{"formula": "Ge knocked out of SiC at −2% strain", "xc": "VASP (LDA)", "atomic displacement threshold energy (Ed) [eV]": 29.8, "threshold electron energy for displacement [keV]": 616, "barrier for return to the original site [eV]": 0.818, "ΔV_rel of the defect pair [Å³]": 12.1}
{"formula": "+1.5%-strained GaP with one Cd atom knocked off its site", "xc": "VASP (LDA)", "atomic displacement threshold energy (Ed) [eV]": 8.73, "barrier for return to the original site [eV]": 0.244, "ΔV_rel of the defect pair [Å³]": -2.92}